Simulation summary

Calculations on a surface W atom (bonded to 10 W, and to N of the adsorbate; level with the adsorbate-free surface's top heavy atom) beside reacted NF3 (split into N (on W) and 3 × F (on W)) on adsorbate-free W(110) (coverage 0.88 per nm²) with PBEsol ΔSCF on r2SCAN+rVV10 geometries (remark: its lab check passed, but had no case like this; other products may be lower) yield a W 4f7/2 core-level binding energy (CLBE, Fermi-level reference, aligned to one measured peak) of 31.31 eV and a W 4f7/2 relative binding energy (substrate line set to zero) of -0.08 eV.